Computed values

compound & space group & method & result \\
\hline
Gd$_{3}$In$_{5}$S$_{12}$ & P3m1 & r²SCAN & cell volume per atom 26.0 A^3/atom \\
Ru$_{2}$WO$_{6}$ & P$\bar{4}$2$_{1}$m & r²SCAN & ΔE$_{f}$ -1.58 eV atom⁻¹ \\